Simulation summary

Crystal  Symmetry  Case  Functional  Remark  Result
Cd3PoSe2  Imm2, #44  -  r²SCAN with spin-orbit coupling  -  spin splitting at the top of the valence band with the r2SCAN meta-GGA 0.000 meV; r²SCAN spin-splitting energy ΔE at the CBM 2 meV; Rashba coupling strength α_R at the bottom of the conduction band in r2SCAN 0.40 eV Å; fraction of the CBM spin texture along a single axis (r2SCAN) 86 %; overall single-axis fraction of the CBM spin texture (r2SCAN) 86 %
Rb2AuP  Cmcm  -  r²SCAN+rVV10  without LO-TO splitting  highest Γ-point phonon frequency 313 1/cm
BaHgTeS  Cmc2_1, #36  -  r²SCAN with independent particles and vdW-DF-cx's gap  -  ε_∞ (IPA) 9.49; spread in the absorption edge across light polarizations 0.59 eV
Be2B2O3  I4_1/amd, #141  -  r²SCAN  -  volume per atom 6.9 A^3/atom
ScMg2  I4/mmm, #139  -  PBEsol with the coupling to phonons  -  Sommerfeld coefficient 9.35 mJ/(mol K²)
LiIrO3  R3c, #161  wavelength: 633, thickness: 200  PBEsol  -  difference in reflectivity between polarization directions at a wavelength of 633 nm 12 points
Sr3(BO3)2  R-3c, #167  -  HSE06  -  theoretical bandgap energy 6.41 eV
Lu(SeO3)F  P21/c  -  HSE06  -  theoretical E_g^dir 6.02 eV